At the r2SCAN level, Sm2ReBC (Pnma, no. 62) shows a shear modulus μ of 50 GPa and a modulus of elasticity in tension of 129 GPa. At the r2SCAN level, Ti5C4N (I4/m) shows a shear modulus μ of 210 GPa and a modulus of elasticity in tension of 501 GPa. According to r2SCAN, Be4Al6O12S (I-43m, no. 217) has a shear modulus μ of 63 GPa and a modulus of elasticity in tension of 163 GPa. According to r2SCAN, Mo8Si15As (P4mm, no. 99) has a shear modulus μ of 185 GPa and a modulus of elasticity in tension of 431 GPa. According to r2SCAN, Zr3TiSn4O12 (P1, no. 1) has a shear modulus μ of 39 GPa and a modulus of elasticity in tension of 95 GPa. At the r2SCAN+rVV10 level, BiBeSiBO6 (Pca21) shows a shear modulus μ of 67 GPa and a modulus of elasticity in tension of 157 GPa. According to r2SCAN, WP12O24 (P-1, no. 2) has a shear modulus μ of 37 GPa and a modulus of elasticity in tension of 83 GPa. According to r2SCAN, Zr2Re7N14 (C2221) has a shear modulus μ of 138 GPa and a modulus of elasticity in tension of 345 GPa. At the r2SCAN+U level, Ag2Ni2Mo3O12 (P212121, no. 19) shows a shear modulus μ of 31 GPa and a modulus of elasticity in tension of 79 GPa. At the r2SCAN level, Nb4WSb4O19 (Cc) shows a shear modulus μ of 46 GPa and a modulus of elasticity in tension of 112 GPa. According to r2SCAN, ScPt5Bi2 (I4/mmm, no. 139) has a shear modulus μ of 29 GPa and a modulus of elasticity in tension of 72 GPa. At the r2SCAN+rVV10 level, NaInGeSe4 (Pnma, no. 62) shows a shear modulus μ of 13 GPa and a modulus of elasticity in tension of 34 GPa. At the r2SCAN level, HfZr3Sn4O12 (P1, no. 1) shows a shear modulus μ of 46 GPa and a modulus of elasticity in tension of 110 GPa. At the r2SCAN level, PbTeO3 (C2/c, no. 15) shows a shear modulus μ of 16 GPa and a modulus of elasticity in tension of 39 GPa. At the r2SCAN level, PdHf15O32 (P1) shows a shear modulus μ of 101 GPa and a modulus of elasticity in tension of 264 GPa. At the r2SCAN+rVV10 level, SnH6C2P2O6 (R-3) shows a shear modulus μ of 14 GPa and a modulus of elasticity in tension of 33 GPa. According to r2SCAN, W7Tc5Zn2Si22 (P4/mmm, no. 123) has a shear modulus μ of 187 GPa and a modulus of elasticity in tension of 441 GPa. According to r2SCAN+rVV10, Hf3Te2 (I4/mmm, no. 139) has a shear modulus μ of 38 GPa and a modulus of elasticity in tension of 94 GPa. At the r2SCAN level, Na3LiMo6Se8 (R-3, no. 148) shows a shear modulus μ of 28 GPa and a modulus of elasticity in tension of 70 GPa. According to r2SCAN+rVV10, Tl6Cd2Br3Cl7 (Cm) has a shear modulus μ of 9 GPa and a modulus of elasticity in tension of 23 GPa. At the r2SCAN level, Pb7PdCr8O32 (P1) shows a shear modulus μ of 19 GPa and a modulus of elasticity in tension of 48 GPa. According to r2SCAN, Ba2MnPd2 (P-3m1, no. 164) has a shear modulus μ of 10 GPa and a modulus of elasticity in tension of 25 GPa. According to r2SCAN, ZrIrAu (Cmcm, no. 63) has a shear modulus μ of 38 GPa and a modulus of elasticity in tension of 106 GPa. At the r2SCAN level, WRe5Ga6Si6 (Pmm2) shows a shear modulus μ of 165 GPa and a modulus of elasticity in tension of 395 GPa.